MoNiAl$_2$ [P4/mmm] was studied in HISS, where its calculated band gap equals 0.00 eV.
Ta$_4$RhCu [Cmmm] was studied in r²SCAN+SOC, where its calculated band gap equals 0.00 eV.
Within r²SCAN+rVV10, Rb$_2$MnGeS$_4$ [I-42m] is found to have a calculated band gap of 2.19 eV.
Within hybrid DFT (HSE06), In$_3$Ga$_2$AsP$_4$ [Imm2] is found to have a calculated band gap of 1.39 eV.